Calculated properties

Al3PtLu2 (R-3m) was studied in DFT-PBEsol, where its ρλ figure of merit for basal-plane transport equals 13.47 10⁻¹⁶ Ω m², its c-axis resistivity scaling figure of merit (ρ0λ) equals 11.15 10⁻¹⁶ Ω m², its isotropic Poisson ratio (VRH) equals 0.252, its longitudinal sound velocity vl (polycrystalline) equals 4.585 km s⁻¹, its polycrystalline shear wave velocity equals 2.640 km s⁻¹ and its Debye temperature from elastic constants equals 332.4 K. RbKPdBr4 (Pmmm) (+1.12% shear strain between [001] and [100]) was studied in DFT-PBEsol (remark: without LO-TO splitting), where its top zone-centre optical mode equals 257 1/cm. Within hybrid DFT (HSE06), MnK2F2Cl4 (I4/mmm) is found to have a ρ_calc of 2.410 g/cm3, an average nearest-neighbor distance of 2.352 Å, a lattice parameter along the a axis of 6.869 Å, a c-axis lattice parameter of 9.139 Å and an average bond length from K to its 12 closest atoms of 3.382 Å. CrV3Zr4Ge4 (C2/m) was studied in DFT (r2SCAN), where its mean atomic volume equals 16.7 Å^3/atom. Within optB86b-vdW, Al2NiS4 (C2/m) is found to have a maximum local spin moment of 1.195 μB. Within DFT (LDA), Sn4CoMnCr6 (I4mm) is found to have a DOS within ~0.4 eV of EF of 1.085 states/eV per atom, a maximum local spin moment of 0.041 μB and a ΔE_mix vs. P4mm Cr3MnSn2 and P4mm Cr3CoSn2 of -7.672 meV per atom. Within hybrid DFT (HSE06), Al2Zn3MgBa4 (Cm) is found to have a mean atomic volume of 31.9 Å^3/atom. Within DFT-PBEsol, PdRhBa2 (R3m) (uniaxial strain ∥ [1-100]: +2.25%) (remark: without LO-TO splitting) is found to have a top zone-centre optical mode of 215 1/cm. Ge2Sn (I41/amd) was studied in DFT (r2SCAN), where its mean atomic volume equals 26.8 Å^3/atom. AlPd2LaMg (I-4m2) was studied in MACE-MPA-0 (machine-learned potential), where its lowest Γ-point phonon frequency excluding acoustic modes (imaginary reported as negative) equals 69.36 1/cm. Within rVV10, Au4H4SeS3 (Cm) is found to have an E_f of -0.13 eV per atom. Within hybrid DFT (HSE06), Ba2GeSiN4 (I-4) is found to have a calculated energy band gap of 3.53 eV.